Computed values

- 3C-carborundum, Ge replacing C: DD-RSH-CAM emission bandwidth at 300 K for electron capture by a center of charge +1 0.43 eV
- zincblende indium monophosphide, Si replacing P: DD-RSH-CAM (remark: a charge may not be stable; this method missed its lab check on levels) emission bandwidth at 300 K for electron capture by a center of charge 0 0.23 eV
- wurtzite aluminium nitride in P63mc, Bi replacing Al: DD-RSH-CAM PL FWHM (300 K, hole capture, initial charge 0) 0.57 eV
- carbon (C) in Fd-3m, O at a substitutional site: DD-RSH-CAM emission bandwidth at 300 K for electron capture by a center of charge +1 0.54 eV